Simulation summary

| formula | system | method | remark | result |
|---|---|---|---|---|
| OH-functionalized amorphous SiO2 at 4.1 OH/nm² | etch step (*O)SiF3 + HCOOH(g) → *OH + SiF3(OCHO)(g) (HCOOH breaking the last Si-O back bond; once the site has reacted with 2 HF), Si site with initial Si-F bond lengths of 1.56, 1.57 and 1.57 Å and Si-O of 1.60 Å, cleavage of the 1.60 Å bond, 1.45 nm² surface cell | r2SCAN+rVV10 | one patch of a glass that a learned potential made; one site of one small amorphous model; the saddle covers only a later part of the step; the surface is metastable, as it has a lower form | calculated transition-state bandgap of the thin slab with surface states 5.99 eV |
| p(2×2) buckled-dimer reconstruction of clean Si(100) | etch step F2(g) → 2 F (each on 1 Si) (F2 breaking its F-F bond), lateral cell size: 1.18 nm² | HSE06-D3(BJ)//r2SCAN+rVV10 | its k-points omit Γ, so the gap may be too wide | calculated E_g of the thin slab before reaction, surface states included 0.80 eV; HOMO level of the slab before the etch step (E_vac = 0) -5.51 eV; position of the slab's lowest empty level prior to reaction, with the vacuum level set to zero -4.71 eV; calculated band gap of the thin slab with adsorbed products, including surface states 0.93 eV |
| amorphous Si3N4 slab bearing 4.3 NH2 and 4.3 NH per square nanometer of surface | etch step (*N)3Si(NH2) + HF(g) → (*N)3SiF + NH3(g) (HF replacing NH2, with a neighbouring group of the surface as the proton's relay), Si site with initial Si-N bond lengths of 1.72, 1.75, 1.77 and 1.77 Å, cleavage of the 1.72 Å bond, 1.16 nm² surface cell | HSE06-D3(BJ)//r2SCAN+rVV10 | its edge-sharing tetrahedra may be unusually reactive; one patch of a glass that a learned potential made; one site of one small amorphous model; the surface is metastable, as it has a lower form | calculated electronic gap of the thin product slab (surface states included, no gas-phase products present) 4.50 eV; top of the slab's occupied states relative to vacuum at the end of the step, with any evolved gas removed -5.36 eV; E_LUMO − E_vac of the slab (after the step, any gaseous product desorbed) -0.86 eV |
| hydrogen-terminated 4H-SiC(000-1) surface | neutral P atom on C's site, computational cell spanning 0.98 nm^2 | r2SCAN+rVV10 | its k-points omit Γ, so the gap may be too wide | calculated gap of the thin slab with its surface states (with P in the top atomic layer) 1.31 eV; calculated gap of the thin slab with its surface states (with P in the top atomic layer, without that site's H) 3.11 eV |
| AlN(10-10) slab whose top Al atoms each carry one NH2 and whose top N atoms each carry one H | reaction N-AlMe(OiPr)* + N → N-AlMe(OCMe2)* + NH (hydrogen abstraction by a radical; following N-H* + AlMe2(OiPr) → N-AlMe(OiPr)* + CH4; the grafted Al is bonded to one N and one NH2 of the surface), computational cell spanning 0.93 nm^2 | HSE06-D3(BJ)//r2SCAN+rVV10 | - | calculated thin-slab E_g including surface states prior to reaction 4.92 eV; E_HOMO (slab, vs. vacuum, before reaction) -5.89 eV; slab ε_LUMO referenced to the vacuum level (before reaction) -0.97 eV; calculated transition-state bandgap of the thin slab with surface states included 2.74 eV; calculated final-state band gap E_g of the thin slab (with surface states, without any gas-phase product) 2.82 eV; top of the slab's occupied states referenced to vacuum after the step once any gaseous product has left -3.98 eV |
| silicon (110) passivated with hydrogen except at the sites involved | reaction CH3* + H* → CH4(g) (recombinative desorption) at two top atoms that surface each other across a trough (Si-CH3 and Ge-H), computational cell spanning 1.25 nm^2 | HSE06-D3(BJ)//r2SCAN+rVV10 | its k-points omit Γ, so the gap may be too wide | calculated thin-slab E_g including surface states prior to reaction 2.50 eV; E_HOMO (slab, vs. vacuum, before reaction) -5.41 eV; slab ε_LUMO referenced to the vacuum level (before reaction) -2.92 eV; calculated transition-state bandgap of the thin slab with surface states included 1.87 eV; calculated final-state band gap E_g of the thin slab (with surface states, without any gas-phase product) 1.42 eV; top of the slab's occupied states referenced to vacuum after the step once any gaseous product has left -5.24 eV |
| H-terminated Si(001)-(2×1) under −1.5% biaxial strain | neutral Sb atom on Si's site, computational cell spanning 2.29 nm^2 | HSE06-D3(BJ)//r2SCAN+rVV10 | a state is metallic, and so sensitive to the k-mesh; its electronic state is in doubt; its k-points omit Γ, so the gap may be too wide | calculated gap of the thin slab with its surface states (with Sb in the ninth atomic layer) 0.05 eV |
| a-Si2N2O with coverages of 1.7 nm⁻² for NH2, 3.4 nm⁻² for OH and 3.4 nm⁻² for NH | etch step (*NH)2(*O)SiF + HF(g) + HF(g) → (*NH)(*O)SiF2 + *NH2 + HF(g) (HF breaking the Si-N back bond, with a second HF as the proton's relay), Si site with initial bond lengths Si–F 1.59 Å, Si–O 1.64 Å, Si–N 1.69 and 1.71 Å, 1.71 Å bond cleaved, 1.18 nm² cell | HSE06-D3(BJ)//r2SCAN+rVV10 | its edge-sharing tetrahedra may be unusually reactive; one patch of a glass that a learned potential made; one site of one small amorphous model; the surface is metastable, as it has a lower form | calculated electronic gap of the thin product slab (surface states included, no gas-phase products present) 5.14 eV; top of the slab's occupied states relative to vacuum at the end of the step, with any evolved gas removed -6.17 eV; E_LUMO − E_vac of the slab (after the step, any gaseous product desorbed) -1.03 eV |
| fluorinated wurtzite ZnO(0001), with 5.6 bridging F per nm² | etch step *ZnF + HF(g) → *ZnF-F + H (on 1 O) (HF splitting its H-F bond), site with one O initially coordinated to four Zn (1.93, 1.93, 1.93, 1.98 Å), 1.08 nm² surface cell | HSE06-D3(BJ)//r2SCAN+rVV10 | the polar slab has an unscreened field | calculated E_g of the thin slab before reaction, surface states included 2.91 eV; HOMO level of the slab before the etch step (E_vac = 0) -7.64 eV; position of the slab's lowest empty level prior to reaction, with the vacuum level set to zero -4.73 eV; calculated transition-state bandgap of the thin slab with surface states 2.93 eV; calculated band gap of the thin slab with adsorbed products, including surface states 2.93 eV |
| H-Ge(111) surface with each top Ge atom singly terminated | etch step (*Ge)SiH2F + H(g) → *Ge• + SiH3F(g) (H• breaking the last Si-Ge back bond, from the Si side), lateral cell size: 1.25 nm² | HSE06-D3(BJ)//r2SCAN+rVV10 | its k-points omit Γ, so the gap may be too wide | calculated E_g of the thin slab before reaction, surface states included 1.82 eV; HOMO level of the slab before the etch step (E_vac = 0) -4.96 eV; position of the slab's lowest empty level prior to reaction, with the vacuum level set to zero -3.14 eV; calculated electronic gap of the thin product slab (surface states included, no gas-phase products present) 0.93 eV; top of the slab's occupied states relative to vacuum at the end of the step, with any evolved gas removed -4.88 eV; E_LUMO − E_vac of the slab (after the step, any gaseous product desorbed) -3.94 eV |